First-principles data

hybrid DFT (HSE06) predicts that La4Mg3W3O18 in #12 has a computed energy gap including spin-orbit interaction of 4.27 eV, a density of 6.70 g/cm³ and an E_compound − E_competing phases of 9 meV/atom.
r2SCANh gives Ga16Al15Si2As31 in R3m a computed energy gap including spin-orbit interaction of 1.15 eV and an E_compound − E_competing phases of 24 meV/atom.